Re substituting for Zn in zinc-blende ZnS (F-43m) (25% Re) was studied in r²SCAN+SOC (remark: doubtful: the moment doesn't fit the electron count, so bands are partly filled on this k-mesh), where its net magnetic moment of the simulation cell (spin only) equals 0.749 μB, its largest atomic spin magnetic moment equals 0.463 μB and its largest absolute orbital contribution to an atom's magnetic moment equals 0.072 μB. CdLi₂Sb (Fm3̄m, cubic) was studied in r2SCAN (remark: doubtful), where its average electron speed at the Fermi level equals 9.910 10⁵ m/s. Mg2CdZnS4 (Cm) was studied in r2SCAN, where its ΔEf equals -1.3 eV per atom. ordered SrAl₀.₇₅In₀.₂₅ (Pm, monoclinic) was studied in r2SCAN, where its average bond length from Al to its 3 closest atoms equals 2.626 Å and its average bond length from In to its 3 closest atoms equals 2.681 Å.